First-principles data

CdMgSSe (R3m) was studied in PET-OMat-S (machine-learned potential), where its minimum optical phonon frequency ω_min at the Γ point (imaginary modes negative) equals 56.14 cm⁻¹.

Within PET-MAD-S 1.6 (machine-learned potential), SrHfP6 (Cm) is found to have a minimum optical phonon frequency ω_min at the Γ point (imaginary modes negative) of 90.99 cm⁻¹.

Within MACE-MPA-0 (machine-learned potential), cubic ordered In0.75Ga0.25P (P-43m) is found to have a minimum optical phonon frequency ω_min at the Γ point (imaginary modes negative) of 69.90 cm⁻¹.

Within CHGNet 0.3.0 (machine-learned potential), rhombohedral indium bismuth nickel oxide InBiNi2O6 (R3) is found to have a minimum optical phonon frequency ω_min at the Γ point (imaginary modes negative) of 94.31 cm⁻¹.

Within MACE-MPA-0 (machine-learned potential), La2AlRuS6 (P4/mmm) is found to have a minimum optical phonon frequency ω_min at the Γ point (imaginary modes negative) of -171.6 cm⁻¹.

Within PBE, wurtzite CdSe (P63mc) (+2.25% shear strain between [11-20] and [1-100]) is found to have a minimum optical phonon frequency ω_min at the Γ point (imaginary modes negative) of 33.79 cm⁻¹.

2H-InCuO2 (P63/mmc) ((0001) in-plane biaxial strain of +3.6%, no out-of-plane cell relaxation) was studied in PBE, where its minimum optical phonon frequency ω_min at the Γ point (imaginary modes negative) equals 42.03 cm⁻¹.

tetragonal Mg2Ag2CS (P4mm) was studied in PBEsol, where its minimum optical phonon frequency ω_min at the Γ point (imaginary modes negative) equals -74.97 cm⁻¹.

ScAlO3 (R3) was studied in SevenNet-l3i5 (machine-learned potential), where its minimum optical phonon frequency ω_min at the Γ point (imaginary modes negative) equals 191.5 cm⁻¹.

cubic ordered Si0.375Ge0.625 (P-43m) was studied in LDA, where its minimum optical phonon frequency ω_min at the Γ point (imaginary modes negative) equals 89.09 cm⁻¹.

Within PET-MAD-S 1.6 (machine-learned potential), 4H-Ge (P63/mmc) (-3% biaxial strain in the (10-10) plane) is found to have a minimum optical phonon frequency ω_min at the Γ point (imaginary modes negative) of 48.34 cm⁻¹.

MgGeSn2O6 (R3) was studied in MACE-MPA-0 (machine-learned potential), where its minimum optical phonon frequency ω_min at the Γ point (imaginary modes negative) equals 60.76 cm⁻¹.

Within PBE+D3(BJ), trigonal Y2S2Se (P-3m1) is found to have a minimum optical phonon frequency ω_min at the Γ point (imaginary modes negative) of -38.49 cm⁻¹.

1T-HfSe2 (-3% biaxial strain parallel to (0001)) was studied in rev-vdW-DF2, where its minimum optical phonon frequency ω_min at the Γ point (imaginary modes negative) equals 94.83 cm⁻¹.

A sheet of ordered Hf0.4Zr0.6S2 (isotropic in-plane strain of +1.2%) was studied in PET-MAD-S 1.6 (machine-learned potential), where its minimum optical phonon frequency ω_min at the Γ point (imaginary modes negative) equals 28.84 cm⁻¹.

Within r2SCAN, tetragonal LaOCl (P4/nmm) (with the lattice vectors of YOCl) is found to have a minimum optical phonon frequency ω_min at the Γ point (imaginary modes negative) of 132.9 cm⁻¹, an orientationally averaged electronic relative permittivity ε_r,∞ of 4.375, a long-wavelength refractive index n_∞ averaged over polarisation directions of 2.091 and an optical birefringence (extraordinary minus ordinary) of -0.020.